DFT results

PBE gives the (10-10) Mn$_3$Ir surface [P6$_3$/mmc, #194] (film thickness 8.8 Å) (remark: doubtful) a DOS within ~0.2 eV of E$_F$ of 0.994 states/eV per atom.
r²SCAN gives ordered AlAs$_{0.8}$Sb$_{0.2}$ [I-4m2, #119] (remark: doubtful: it includes the strain energy of another functional's geometry) a ΔH$_f$ of -0.53 eV/atom.
PBE gives Ag$_2$InGaSe$_4$ [I-4, #82] a V/N of 27.3 Å³/atom.
rSCAN predicts that hexagonal-diamond germanium (remark: doubtful: the gap is so narrow that the bands may be crossed or inverted) has a calculated minimum direct energy gap of 0.060 eV.
r²SCAN gives Hg substituting for In (next to 4 Sb) in In2Ga4PSb5 [Pm] (1 in 4) a DOS within ~0.4 eV of E$_F$ of 0.141 states/eV per atom.
PBE predicts that the (010) surface of Ba3Cd2Sb4 [C2/m] (7.4 Å film) (remark: doubtful) has a WF of 3.32 eV.
PBEsol predicts that a neutral H interstitial (H$_{i}$) in ordered Hf$_{0.5}$Zr$_{0.5}$N [P-6m2, #187] (cell size N$_{atoms}$ = 36) has a DOS within ~0.4 eV of E$_F$ of 0.234 states/eV per atom.
PBE gives the (110) YSc$_2$In$_2$N$_5$ surface [I4mm, #107] (film thickness 7.0 Å) an average nearest-neighbor distance ⟨d$_{NN}$⟩ of 2.248 angstrom, a vertical distance between the film's topmost and bottommost nuclei of 4.835 angstrom and a closest atom–atom distance of 2.165 angstrom.
PBE predicts that the (110) PbGe surface [F-43m, #216] (film thickness 9.1 Å) has an average nearest-neighbor distance ⟨d$_{NN}$⟩ of 2.782 angstrom, a vertical distance between the film's topmost and bottommost nuclei of 7.565 angstrom and a closest atom–atom distance of 2.759 angstrom.
rev-vdW-DF2 predicts that ordered In$_{0.5}$Al$_{0.5}$Te [P-6m2, #187] has a C$_{33}$ of 30.15 GPa, a C$_{44}$ of 8.41 GPa, an ω$_{max}$(Γ) of the simulation cell of 416.7 cm⁻¹ and a ν$_H$ of 0.250.
rVV10 gives WNbSe$_2$Te$_2$ [P3m1, #156] a unit-cell edge length a of 3.544 angstrom, a c lattice constant of 13.67 angstrom, a crystallographic density D$_x$ of 7.704 g/cc, an average nearest-neighbor distance ⟨d$_{NN}$⟩ of 2.675 angstrom and a mean interatomic distance between selenium and its 3 nearest neighbouring atoms of 2.612 angstrom.
PBE gives ordered Na$_{0.25}$Li$_{0.75}$F [Pm-3m, #221] a V/N of 9.8 Å³/atom.